MgY₂Si₂ [#127]
functional: r2SCAN
reflectivity at 450 nm: 48 %
reflectivity at 550 nm: 49 %
reflectivity at 633 nm: 46 %
reflectivity at 650 nm: 46 %

ZrAtBr₃ [#9]
functional: r2SCAN+rVV10
Zr 4d electron count per atom (filled states): 2.6
At 6p electron count per atom (filled states): 5.1
barycentre of the filled part of the At 6p band referenced to the valence band edge Ev: -1.02 eV
Br 4p electron count per atom (filled states): 5.3
barycentre of the filled part of the Br 4p band referenced to the valence band edge Ev: -2.63 eV

Sc₂Si₃ [#43]
functional: r2SCAN
DOS at EF: 0.33 per eV per atom

Bi₂S₂ICl [#25]
functional: r2SCAN+rVV10
a-axis hole effective mass: 0.63 m_0
hole effective mass along the b axis: 0.67 m_0
hole effective mass along [001]: 0.89 m_0

Mn₂AcBa₃O₈ [#38]
functional: r2SCAN+U
saturation magnetic polarisation Js: 0.39 T
spin polarization P at the Fermi energy: 100 %

Sr₂RaF₆ [#139]
functional: r2SCAN
shortest Sr–F bond length: 2.54 angstrom
shortest Ra–F bond length: 2.71 angstrom

Na2CuF4 [P21/c]
functional: r2SCAN+U
E_VBM − E_VBM(opposite spin): 0.43 eV
energy separation between the spin-up and spin-down conduction band minima: 2.17 eV

Fe₄ScSb₁₂ [#204]
functional: r2SCAN
formation energy: -0.01 eV/atom

Ca₃Sr₂Ba₂ [#2]
functional: r2SCAN
average volume per atom: 52.5 Å^3/atom

Sn₂MgCa₂ [#127]
functional: r2SCAN
second-order elastic constant C11: 74.3 GPa
second-order elastic constant C12: 31.4 GPa
second-order elastic constant C13: 23.0 GPa
second-order elastic constant C33: 81.5 GPa
second-order elastic constant C44: 29.7 GPa
second-order elastic constant C66: 41.7 GPa

Y8GeTe3S3 [R-3m]
functional: r2SCAN+rVV10
average volume per atom: 26.1 Å^3/atom

IrRh₄Y₂B₄ [#69]
functional: r2SCAN
shortest Rh–B bond length: 2.10 angstrom
shortest Ir–B bond length: 2.13 angstrom
shortest Y–B bond length: 2.96 angstrom

Sn₂Au₄La₃ [#12]
functional: r2SCAN
Sn 5s electron count per atom (filled states): 1.4
EF-referenced center of mass of the occupied Sn 5s partial DOS: -7.48 eV
Sn 5p electron count per atom (filled states): 3.1
EF-referenced center of mass of the occupied Sn 5p partial DOS: -2.31 eV

ZrGd₃O [#221]
functional: r2SCAN
average volume per atom: 23.6 Å^3/atom

InZnZrSc [#47]
functional: r2SCAN
average volume per atom: 20.4 Å^3/atom

CsTlHg2Se4 [I222]
functional: r2SCAN+rVV10
shortest Hg–Se bond length: 2.47 angstrom
shortest Tl–Se bond length: 2.68 angstrom
shortest Cs–Se bond length: 3.65 angstrom